formula; symmetry; case; method; vacuum work function [eV]
tetragonal Ta3Ga2; P4/mbm; (100) surface, 3.4 Å film; DFT (PBE); 4.4
orthorhombic HfTiCSi; Pmn2_1; (100) surface, 7.6 Å film; DFT (r2SCAN); 3.2
rhombohedral PbSiGe2; R3m; (11-20) surface, 6.2 Å film; DFT (PBEsol); 4.7
tetragonal RuFe2Ni; P4/mmm; (110) surface, 6.3 Å film; DFT (PBE); 4.7